When In2LaPt2 (space group P2_1/m) is calculated with r²SCAN, the La 5d partial density of states at the Fermi level per eV per La atom is 0.46, the La 4f partial density of states at the Fermi level per eV per La atom is 0.066, the Pt 5d partial density of states at the Fermi level per eV per Pt atom is 0.20, the In 5s partial density of states at the Fermi level per eV per In atom is 0.042 and the In 5p partial density of states at the Fermi level per eV per In atom is 0.35. When NiS2SeY4 (space group P2/m) is calculated with r²SCAN, the optical dielectric constant (real part, 633 nm) is 2.4 and the Im(ε) at 633 nm is 7.9. We ran r²SCAN on NbPt2Rh6 (space group C2/m) and found that its N(EF) including spin-orbit coupling is 1.01 per eV per atom and its cohesive energy with SOC is 5.64 eV atom⁻¹. We ran r²SCAN on IrPdSb4 (space group P21/c) and found that its per-atom electron population of the occupied Ir(5d) states is 8.2, its EF-referenced center of mass of the occupied Ir 5d partial DOS is -2.69 eV, its per-atom electron population of the occupied Pd(4d) states is 9.2, its EF-referenced center of mass of the occupied Pd 4d partial DOS is -3.46 eV, its per-atom electron population of the occupied Sb(5s) states is 1.7 and its EF-referenced center of mass of the occupied Sb 5s partial DOS is -9.17 eV.